Q: What does r²SCAN+rVV10 give for YPtBi [F-43m]?
A: The volume-normalized absorption cross-section of a small spherical particle in water, averaged over λ = 400–700 nm is 10.8 μm² per μm³.

Task: estimate the PBEsol result for Sr3RhSi [P4/nmm] (wavelength: 633, thickness: 10).
Answer: volume-normalized absorption cross-section of a small spherical particle in water, averaged over λ = 400–700 nm 39.5 μm² per μm³, volume-normalized absorption cross-section of a small spherical particle in water, averaged over λ = 700–1350 nm 8.1 μm² per μm³ and mean imaginary relative permittivity ε″ due to interband transitions in the 800–2500 nm range 30.3

Q: What does PBEsol give for LuNiSn4 [Cmcm] (wavelength: 633, thickness: 10)?
A: The volume-normalized absorption cross-section of a small spherical particle in water, averaged over λ = 400–700 nm is 12.4 μm² per μm³, the volume-normalized absorption cross-section of a small spherical particle in water, averaged over λ = 700–1350 nm is 3.4 μm² per μm³ and the mean imaginary relative permittivity ε″ due to interband transitions in the 800–2500 nm range is 51.5.

Task: estimate the PBEsol result for Nb2In7C [R-3m] (wavelength: 633, thickness: 10).
Answer: volume-normalized absorption cross-section of a small spherical particle in water, averaged over λ = 400–700 nm 7.9 μm² per μm³, volume-normalized absorption cross-section of a small spherical particle in water, averaged over λ = 700–1350 nm 2.1 μm² per μm³ and mean imaginary relative permittivity ε″ due to interband transitions in the 800–2500 nm range 85.2